First-principles data

According to harmonic free energies on RPBE//rev-vdW-DF2, an adlayer of NH3 on aluminum-terminated ZrAl3(110) with the D0₂₃ structure (periodic surface cell of 1.47 square nanometres) (remark: not checked against measurements; rough, and ignores reactions) has an equilibrium θ under NH3 (10 Pa, 200 °C) of 0.0 per nm², an equilibrium θ under NH3 (10 Pa, 300 °C) of 0.0 per nm² and an equilibrium θ under NH3 (10 Pa, 400 °C) of 0.0 per nm².